Computed values

Crystal & Space group & System & Theory & Remark & Result \\
\hline
W2NbSb & P42/mmc & - & LDA & - & cell volume per atom 17 Å³/atom \\
ZnHgTi₂O₆ & R3 & uniaxial strain ∥ [0001]: +1.2% & LDA & - & cell volume per atom 11 Å³/atom \\
wurtzite Si₀.₅Ge₀.₅ & P6₃mc & - & HSE06 & - & cell volume per atom 21 Å³/atom \\
HfRhPdZn & I4̄m2 & - & PBEsol & - & cell volume per atom 15 Å³/atom \\
W₂O₂I₃Br₅ & P1 & - & r²SCAN+rVV10 & - & calculated band-gap energy 0.6 eV \\
In₂Ga₆Se₇S & P3m1 & ε_biax = +1% in the (0001) plane, all other strains zero & rVV10 & without LO-TO splitting & highest phonon wavenumber at q = 0 (without LO–TO splitting) 285 1/cm \\
AuCoS₂ & R3̄m & - & PBEsol+U & doubtful: the gap is so narrow that the bands may be inverted & hole effective mass (harmonic mean over directions) 0.561 m_0 \\
La₂YSc & Pmmm & - & MS0 & doubtful: it relaxed to a cell whose proportions differ from the given one's by over 8% & DOS within ~0.2 eV of E_F 1.143 states/eV per atom; average electron speed at the Fermi level 3.166 10⁵ m/s \\
Ga₅PAs₃Sb & R3m & - & GFN1-xTB (tight binding) & - & cell volume per atom 25 Å³/atom \\
BaCu₂ & Fd3̄m & - & PET-OMAD-S (machine-learned potential) & - & polycrystalline longitudinal elastic wave velocity v_l 2.741 km/s; speed of sound (shear waves, polycrystal) 0.943 km/s; θ_D from the mean sound velocity 117.7 K \\
SrCaS2 & P4/mmm & +1.5% biaxial strain in the (001) plane & r²SCANh & - & calculated direct band gap 3.495 eV \\
AuGeAs₂ & C2/m & - & TM & - & formation enthalpy 0.1 eV/atom \\
PdAu5 & Cmmm & - & vdW-DF3-opt2 & - & DOS within ~0.2 eV of E_F 0.318 states/eV per atom \\
SiGe3O8 & C2 & - & PBEsol & - & speed of sound (shear waves, polycrystal) 2.731 km/s; θ_D from the mean sound velocity 359.7 K \\
Ti2MoCu & P4/mmm & - & r2SCAN & - & formation enthalpy -0.1 eV/atom \\
Ir₅Cd & P4/mmm & - & MS2 & - & calculated band-gap energy 0.0 eV \\
CrZrAs₂ & P3̄m1 & - & SevenNet-0 (machine-learned potential) & - & elastic tensor component C44 86.74 GPa; maximum zone-centre vibrational frequency of the computational cell 245.6 1/cm; ν (Hill average) 0.321; polycrystalline longitudinal elastic wave velocity v_l 5.279 km/s; speed of sound (shear waves, polycrystal) 2.710 km/s; θ_D from the mean sound velocity 339.5 K \\
Mg₅CdO₆ & P6̄m2 & - & HSE06 & - & R(589 nm) 6.525 %; refractive index n (λ = 589 nm) 1.686; k at 589 nm 0.000; refractive index n (λ = 193 nm) 1.836; k at 193 nm 0.255 \\
Zr₃B₄ & Immm & - & r²SCAN-L & - & cell volume per atom 12 Å³/atom \\
MgGa2HfO6 & R3 & - & PBEsol & doubtful & hole effective mass (harmonic mean over directions) 2.322 m_0 \\
ordered CdS₀.₂₅Se₀.₇₅ & Pmn2₁ & pressurized to 3 GPa & r2SCAN & - & cell volume per atom 27 Å³/atom \\
ScPt₂ & I4/mmm & - & PBEsol & doubtful: the cell is unstable against strain in DFT & elastic tensor component C11 131.2 GPa; elastic tensor component C12 226.3 GPa; elastic tensor component C13 158.4 GPa; elastic tensor component C33 238.4 GPa; elastic tensor component C44 61.34 GPa \\
Sr₃Ca₃Ga₄As₈ & C2 & - & HSE06 & - & cell volume per atom 26 Å³/atom \\
MgZr3Pt2AgAl2 & Amm2 & - & r²SCAN+SOC & doubtful: it includes the strain energy of another functional's geometry & formation enthalpy -0.7 eV/atom \\